We ran r²SCAN+rVV10 on the etch step F2(g) → F (on a further Si) + F (on its neighbour Ge and a further Si), with the surface's Ge-Si parted (the first reaction of F2 near the Si-Ge dimer bond of (*Ge)2(*GeF)SiF; Ge in place of three of the site's Si neighbours) on Si(100)(2×1)-F, one F atop each dimer atom (periodic surface cell, 1.18 nm² in area) (remark: not checked against measurements) and found that its E_ads before reaction (negative = bound) is -0.19 eV and its product energy with respect to the separated reactants is -5.86 eV.